r2SCAN+rVV10 gives a surface N atom (bonded to 3 Ti, and to Mo of the adsorbate; 0.1 Å above the adsorbate-free surface's top heavy atom) beside the adsorbed product of the step N-H* + MoO2Cl2 → N-MoO2Cl* + HCl on TiN(111), with a full layer of NH in the places of the next N (coverage 1.08 per nm²) (remark: an idealized termination; the product may have lower forms) a shortest bond length N-Ti of 2.10 Å, a longest bond length N-Ti of 2.11 Å and a bond length N-Mo (to the adsorbate) of 1.86 Å. optB88-vdW//rev-vdW-DF2 predicts that loss of H from cyclo[C(C(C)(CH$_{3}$))CHCHC(CH$_{2}$)CHCH]* to the surface, giving cyclo[C(C(C)(CH$_{3}$))CHCHC(CH)CHCH]* + H*, on Ru(10$\bar{1}$1) (remark: the same calculation in rev-vdW-DF2 missed its lab check) has an activation barrier from the adsorbed reactant of 0.60 eV. r2SCAN+rVV10 gives Ta_W with an adjacent Se vacancy in freestanding single-layer 2H-WSe$_{2}$ (remark: such values missed their lab check) a transition level above valence band (0/-1) of 0.46 eV, a transition level below conduction band (0/-1) of 1.24 eV and a transition level relative to the vacuum level (0/-1) of -4.88 eV. HSE predicts that the Al-Re compound Al$_{6}$Re in Cmcm (after r2SCAN structural relaxation, unit cell with b < a < c) has a mean Fermi velocity of 6.78 ×10⁵ m/s. harmonic transition-state theory on RPBE//rev-vdW-DF2 gives the elementary step Rh(cyclo[C(CHCH$_{3}$)CHCHCHCH])(COD)* → Rh(COD)* + cyclo[C(CHCH$_{3}$)CHCHCHCH]* over Rh(111) (cod: 1,5-cyclooctadiene) a log10 of the forward rate constant in s⁻¹ (200 °C) of 13.0, a log10 of the forward rate constant in s⁻¹ (300 °C) of 13.1, a log10 of the forward rate constant in s⁻¹ (400 °C) of 13.1 and a log10 of the backward rate constant in s⁻¹ (300 °C, per site at unit coverages) of 2.6. RPBE gives a 5-atom Ir cluster on bare WC(0001), ending in W (unreacted with the surface) (remark: the same calculation in r2SCAN+rVV10 missed its lab check; a larger cell may hold a lower, longer shape) an energy of the heaped or upright form less the flat-lying form of 2.63 eV. a collision-limit estimate on ωB97M-V//PBE0-D3(BJ) gives the gas-phase reaction Ni(C2Me2)(CO)3 → Ni(CO)3 + butyne (C2Me2: 2-butyne, butyne: 2-butyne) (remark: not checked against measurements; at the collision or kT/h limit) a log10 of an upper bound on the high-pressure rate constant in s⁻¹ (400 °C) of 13.1. HSE06 on r2SCAN+rVV10 geometries gives the 180° domain wall on (010) in polar orthorhombic (Pca21) Hf0.5Zr0.5O2 (with the tetragonal pattern reversed and the polar layers in register, which is locally Pbca, cations ordered in planes that alternate along c) (remark: not checked against measurements) a wall energy of -9.4 mJ/m² and a barrier for the whole wall to move one step (with oxygen staying in its cation tetrahedron) of 510.4 mJ/m². r2SCAN+rVV10 predicts that the reaction Si-H + HF → Si-F + H2 of one molecule with one Si-H bond in hydrogenated amorphous silicon carbon nitride (SiCN:H) with 39 at.% H (model composition Si$_{36}$N$_{22}$C$_{28}$H$_{54}$) (local environment of one typical 1.5 Å bond: 1 H, 1 N and 2 C around the attacked Si, 1 Si on the leaving H) (remark: the glass is a bond-switching model) has a zero-point correction to the energy of the molecule beside the bond before it reacts (relative to the free gas and the empty glass) of 0.07 eV, a zero-point correction to the transition-state energy (relative to the free gas and the empty glass) of -0.02 eV and a zero-point correction to the reaction energy (from the free gas and the empty glass, with the by-product removed to the gas) of -0.15 eV. a collision-limit estimate on r2SCAN-D4//PBE0-D3(BJ) predicts that the gas-phase reaction Al(CF3)Cl2 → Al(CF3)Cl + Cl (remark: not checked against measurements) has a log10 of an upper bound on the high-pressure rate constant in s⁻¹ (200 °C) of -35.9, a log10 of an upper bound on the high-pressure rate constant in s⁻¹ (300 °C) of -26.7 and a log10 of an upper bound on the high-pressure rate constant in s⁻¹ (400 °C) of -20.2. r²SCAN gives Hf$_{0.5}$Zr$_{0.5}$O$_{2}$:Dy (Pca2₁, 12.5% cation-site substitution, 3.12% of O sites vacant for charge balance) (stress-free, one Hf$_{14}$Zr$_{14}$Dy$_{4}$O$_{62}$ SQS, monodomain, 1 = long axis, 3 = polarization direction with fluorite as the nonpolar reference) (remark: not checked against measurements; functionals disagree widely) a piezoelectric constant d33 of -0.6 pm/V and a piezoelectric constant d33,f of a clamped film (along c) of -1.37 pm/V. LDA on r2SCAN geometries predicts that slip by [100] on (001) in GeO2 in P42/mnm (between atomic planes 1.44 Å apart) (remark: not checked against measurements; the crystal came apart on this path, so it's no barrier to slip) has a unstable stacking fault energy (also relaxed sideways) of 5042 mJ/m². LAK on r2SCAN geometries predicts that a Zn atom (neighbours O at 1.93, 1.98 and 2.00 Å; H at 1.68 Å; nearest metal Ga at 2.95 Å; 1.68 Å from the defect) at an O vacancy holding one H (charge 0; as H on metal; the missing O was bonded to 1 Ga and 3 Zn; nearest metals Ga at 1.6 Å, Zn at 2.0 Å, Zn at 2.1 Å, Zn at 2.8 Å and Ga at 3.2 Å) in amorphous Ga-Zn oxide (Ga:Zn = 1:5) (remark: a learned potential made the glass; this form is never the stable one in HSE06) has a net s spin on the atom (in its PAW sphere) of 0.018 electrons, a net p spin on the atom (in its PAW sphere) of 0.026 electrons and a net d spin on the atom (in its PAW sphere) of 0.011 electrons. scalar-relativistic ωB97M-V predicts that an isolated V⁰–Pb⁰ atom pair (zero of energy at infinitely separated atoms, lowest electronic state obtained) (remark: not checked against measurements) has an interaction energy (0.3 Å apart) of 10482.4 eV, an interaction energy (0.35 Å apart) of 6993.1 eV, an interaction energy (0.4 Å apart) of 4778.8 eV, an interaction energy (0.45 Å apart) of 3379.7 eV, an interaction energy (0.5 Å apart) of 2461.5 eV and an interaction energy (0.6 Å apart) of 1363.6 eV. r2SCAN-D4//ωB97X-D3(BJ) gives the gas-phase dissociation Hf(NMe2)3(OMe) → Hf(NMe2)2(OMe) + NMe2 (remark: not checked against measurements) a bond dissociation energy at 0 K of 3.81 eV. r2SCAN+rVV10 on rescaled rev-vdW-DF2 geometries gives the Mo_Ir defect 0.3 Å beneath the Al/Ir-terminated (110) surface of IrAl (remark: the same calculation in rev-vdW-DF2 missed its lab check on pure metals; run without spin, though it may be magnetic) a substitution energy (Mo taken from solid Mo, Ir returned to solid Ir) of 2.11 eV and a segregation energy (from the like site 4.4 Å deep, negative if this site is favored) of -0.28 eV. scalar-relativistic LDA predicts that an isolated C⁰–Au⁰ atom pair (lowest-energy state found, classical scattering from the repulsive branch, as a function of c.m. collision energy) (remark: not checked against measurements) has a momentum-transfer cross section (at 100 eV) of 2.66 Å², a momentum-transfer cross section (at 300 eV) of 1.64 Å², a momentum-transfer cross section (at 1000 eV) of 0.837 Å² and a momentum-transfer cross section (at 3000 eV) of 0.391 Å². r2SCAN+rVV10 gives RuO4 adsorbed on bare cubic TaN(100), distorted (coverage 0.65 per nm², intact) (remark: partly dissociated, with a bond stretched by over 18%; the thin slab distorts; the surface is metastable, as it has a lower form; a bond of the surface opens) a net Bader charge on the adsorbate of -3.20 e, a work function change on adsorption of 0.95 eV and a magnitude of the adsorbate's Hirshfeld spin moment of 0.71 μB. ωB97M-V//ωB97X-D3(BJ) predicts that gaseous InMe3(NCMe) (name: (acetonitrile)trimethylindium) has a change in the cation's energy on relaxing from the neutral's geometry of -1.06 eV. HISS predicts that trivalent Ge center back-bonded to two Ge atoms and one O atom near the Ge(001)/Al$_{2}$O$_{3}$ interface (0.3 Å into the Ge from interface 2, the lower (001) face of Ge against Al2O3, total charge 0, reaction: Ge• + H2O → Ge-OH + H) (remark: one path at one site in one model; the bonds that change differ from those named; the released atom ends up bonded, not free; not checked against measurements) has an energy of the final state relative to the neutral dangling bond alone and H2O in the gas of 0.25 eV. harmonic transition-state theory on r2SCAN+rVV10//rev-vdW-DF2 gives the reaction MoO(OH)* → MoO2* + H* on Si-terminated hexagonal MoSi2(10-11) (remark: the same calculation in rev-vdW-DF2 missed its lab check on barriers) a log10 of the forward rate constant in s⁻¹ (200 °C) of 7.3, a log10 of the forward rate constant in s⁻¹ (300 °C) of 8.3, a log10 of the forward rate constant in s⁻¹ (400 °C) of 9.0 and a log10 of the backward rate constant in s⁻¹ (300 °C, per site at unit coverages) of 4.0. r²SCAN predicts that a Si dangling bond (backed by three O) near the interface of nitrided SiO2 on Si0.75Ge0.25(110) strained to Si (6.1 Å into the amorphous SiO2 from interface 1, total charge 0, reaction: Si• + H2 → Si-H + H) (remark: one path at one site in one model; the same calculation in HSE06 missed its lab check) has a forward barrier of 0.46 eV, a reverse barrier of 0.06 eV and a reaction energy (final less initial state) of 0.40 eV. r2SCAN + a Boltzmann size-effect model predicts that the magnesium nickel germanide MgNiGe in Pnma ((001) single crystal, transport along [010], fully diffuse surface scattering (p = 0)) (remark: not checked against measurements; its bulk resistivity comes from a calculation that missed its lab check) has a thin-film resistivity at 295 K (5 nm thick) of 22.4 μΩ cm, a thin-film resistivity at 295 K (10 nm thick) of 17.8 μΩ cm and a thin-film resistivity at 295 K (20 nm thick) of 15.2 μΩ cm. ωB97X-D3(BJ) gives gaseous NiOI⁺ (singlet, rearranged, cation of: iodooxonickel) (remark: lacks the spin-orbit correction) a Ni-O distance of 1.761 Å, a Ni-I distance of 2.532 Å and a I-Ni-O angle of 50 degrees. ωB97M-V//r2SCAN+rVV10 predicts that the reaction [C4H10O3Si]H* + MoO2Cl2 → [C4H10O3Si]MoO2Cl* + HCl at a full inhibitor layer of butyltrihydroxysilane (bound by Si(nBu)(OH)3 + OH* → SiC4H11O3* + H2O; 3.6 per nm²), less one molecule per cell, on amorphous Al$_{2}$O$_{3}$ surface bearing 7.2 OH groups per nm² (cell footprint 1.11 nm²) (remark: not checked against measurements; one patch of a glass that a learned potential made; the reference layer relaxed to a lower form; the slab has a lower form) has a reaction energy (from the separated reactants to the adsorbed products) of -0.42 eV. LAK on r2SCAN geometries predicts that an amorphous mixed oxide of indium, gallium and zinc in the atomic proportions 2:1:1 (free of defects) (remark: such values missed their lab check, which had only other elements; a learned potential made the glass) has a mean size of the quadrupole coupling C_Q of ¹¹⁵In (mean over 7 quenched samples) of 197 MHz, a mean size of the quadrupole coupling C_Q of ¹¹⁵In (lowest of 7 quenched samples) of 182 MHz, a mean size of the quadrupole coupling C_Q of ¹¹⁵In (highest of 7 quenched samples) of 207 MHz and a scatter (1σ) of the mean size of the quadrupole coupling C_Q of ¹¹⁵In (over 7 quenched samples) of 8 MHz. LDA predicts that CaTiO$_{3}$ perovskite with 2 Y on Ca sites and 1 calcium vacancy per 8 f.u. (lowest-energy ordering sampled, stress-free Pm structure, pseudocubic axes labeled so that a ≤ b ≤ c) (remark: the same calculation in r2SCAN+rVV10 missed its lab check; the perovskite cell's tilts and polarity may come from its cation order; the cell is polar, so this may be a frozen ferroelectric's response) has a soft-mode frequency along a of 104 cm-1, a soft-mode frequency along b of 126 cm-1, a soft-mode frequency along c of 160 cm-1, a soft-mode share of the ionic permittivity along a of 0.23, a soft-mode share of the ionic permittivity along b of 0.36 and a soft-mode share of the ionic permittivity along c of 0.15. ωB97M-V//ωB97X-D3(BJ) predicts that the gas-phase dissociative ionization e⁻ + BF(NH3) → BF⁺ + NH3 + 2 e⁻ (remark: not checked against measurements) has a thermochemical threshold energy at 0 K of 11.13 eV. transition-state theory on r2SCAN+rVV10 predicts that the reaction Ti-O + H2 → Ti-H + H-O of one molecule with one Ti-O bond in amorphous TiO2 (at one 1.82 Å bond picked for a low product, with the attacked Ti bonded to 5 O, and the leaving O to 2 Ti at an angle of 146° to the bond) (remark: not checked against measurements; a learned potential made the glass; other bonds change too; reducing the cations instead may be far more favourable; the attacked bond doesn't fully break; no tunnelling or back reaction) has a log10 of the prefactor in s⁻¹ (including the zero-point term, 25 °C) of 14.3, a log10 of the prefactor in s⁻¹ (including the zero-point term, 400 °C) of 13.6 and a log10 of the prefactor in s⁻¹ (including the zero-point term, 900 °C) of 13.3. ωB97X-D3(BJ) predicts that the reactant complex of the gas-phase ligand exchange WH2Cp2 + Zn(C2H5)2 → WH(C2H5)Cp2 + ZnH(C2H5) (singlet) has a W-H distance (bond that the reaction breaks) of 1.72 Å, a W-H Mayer bond order (bond that the reaction breaks) of 0.76, a Zn-C distance (bond that the reaction breaks) of 2.01 Å, a Zn-C Mayer bond order (bond that the reaction breaks) of 0.94, a W-C distance (bond that the reaction forms) of 4.15 Å and a W-C Mayer bond order (bond that the reaction forms) of 0.00. DD-PBE0 predicts that Cl on O's site in amorphous In-Zn oxide (In:Zn = 1:1) (at an O site originally bonded to Zn at 1.97 Å, In at 2.17 Å, In at 2.17 Å, In at 2.22 Å, Fermi level at the conduction band minimum, against ½Cl2 and ½O2) (remark: a learned potential made the glass; not checked against measurements; one site in one model) has a formation energy (charge +1) of 1.59 eV. scalar-relativistic CCSD(T) gives an isolated pair of neutral Li and Ca atoms (lowest electronic state found, spin-unrestricted) (remark: unlike r2SCAN's) a net number of unpaired spins (0.7 Å apart) of 1, a net number of unpaired spins (1.1 Å apart) of 1, a net number of unpaired spins (1.2 Å apart) of 1, a net number of unpaired spins (1.3 Å apart) of 1, a net number of unpaired spins (1.4 Å apart) of 1 and a net number of unpaired spins (1.5 Å apart) of 1.